First-principles data

| Formula | System | Functional | Remark | Result |
|---|---|---|---|---|
| Ru(hfac)2(CO) adsorbed on Ru(0001) | hfac: hexafluoroacetylacetonate | rev-vdW-DF2 | - | longest C-C bond length in the adsorbate 1.53 angstrom; d<sub>max</sub>(C-F) within the adsorbate 1.38 angstrom |
| Ti(CH<sub>3</sub>CH(CH<sub>2</sub>)CH<sub>3</sub>)F<sub>3</sub> on the Al termination of Al<sub>3</sub>Ti(110) | - | rev-vdW-DF2 | - | longest C-C bond length in the adsorbate 1.55 angstrom; d<sub>max</sub>(Ti-F) within the adsorbate 2.02 angstrom |
| cyclo[CH(SiH)CHCHCHCH] adsorbed on Ni/Si-terminated NiSi(010) (axes b < a < c) | - | rev-vdW-DF2 | - | longest C-C bond length in the adsorbate 1.55 angstrom |
| cyclic fragment cyclo[CH<sub>2</sub>CH<sub>2</sub>CH<sub>2</sub>CH<sub>2</sub>CH<sub>2</sub>] adsorbed on the θ-CuAl<sub>2</sub>(001) surface with Al termination | - | rev-vdW-DF2 | - | longest C-C bond length in the adsorbate 1.55 angstrom |
| Ti(N(CH3)2)Cp adsorbed on N/Ti-terminated TiN(100) | - | rev-vdW-DF2 | - | longest C-C bond length in the adsorbate 1.43 angstrom |
| Mo(PhEt)2 adsorbed on Mo(110) precovered with 9.1 O per nm² | 1.75 nm² cell, PhEt: ethylbenzene | rev-vdW-DF2 | includes a transfer of charge that depends on the cell, and is probably overstated | longest C-C bond length in the adsorbate 1.53 angstrom; d<sub>max</sub>(Mo-C) within the adsorbate 2.31 angstrom |
| cyclo[CH(CH<sub>3</sub>)CH<sub>2</sub>CH<sub>2</sub>CH<sub>2</sub>CH<sub>2</sub>]* on Rh(211) | - | rev-vdW-DF2 | - | longest C-C bond length in the adsorbate 1.55 angstrom |
| cyclo[CH2CH2CH2CH2CH2] adsorbed on Si-terminated TiSi(210) (axes b < c < a) | - | rev-vdW-DF2 | - | longest C-C bond length in the adsorbate 1.55 angstrom |
| Sc(cyclo[C(CH2)CHCHCHCH])(MeCp) adsorbed on Al/Sc-terminated Al3Sc(111) | - | rev-vdW-DF2 | - | longest C-C bond length in the adsorbate 1.50 angstrom |
| surface-bound Ir(CH<sub>2</sub>CHCH<sub>2</sub>)(CO)<sub>3</sub> on IrSi (011) in the b < a < c axis setting, Si-terminated | - | rev-vdW-DF2 | - | longest C-C bond length in the adsorbate 1.51 angstrom; d<sub>max</sub>(C-O) within the adsorbate 1.30 angstrom |
| SiCl<sub>2</sub>OC(CH<sub>3</sub>)(CHC(CH<sub>3</sub>)(O))* on Si-terminated CoSi<sub>2</sub>(111) | - | rev-vdW-DF2 | - | longest C-C bond length in the adsorbate 1.52 angstrom; d<sub>max</sub>(C-O) within the adsorbate 1.44 angstrom; r(O–Si) within the adsorbate 1.66 angstrom; d<sub>max</sub>(Si-Cl) within the adsorbate 2.22 angstrom |
| cyclo[CH(SiH<sub>3</sub>)CHCHCHCH](ads) on RhSi(011) (Si-terminated, MnP prototype, b < a < c) | - | rev-vdW-DF2 | a pose with a barely broken bond is lower; some starts fell apart, so it may be short-lived | longest C-C bond length in the adsorbate 1.56 angstrom |
| AlH(CH<sub>2</sub>CHCH<sub>2</sub>) on the Al/Co-terminated (110) surface of CoAl | - | rev-vdW-DF2 | - | longest C-C bond length in the adsorbate 1.44 angstrom; r(Al–C) within the adsorbate 2.07 angstrom; r(Al–H) within the adsorbate 1.93 angstrom |
| Co(CH3CH(CH2)NC(CH3)NCH(CH3)CH3)(iPr-amd) adsorbed on Co/Si-terminated CoSi(100) | iPr-amd: N,N'-diisopropylacetamidinate | rev-vdW-DF2 | - | longest C-C bond length in the adsorbate 1.55 angstrom; d<sub>max</sub>(C-N) within the adsorbate 1.52 angstrom; d<sub>max</sub>(Co-N) within the adsorbate 1.97 angstrom |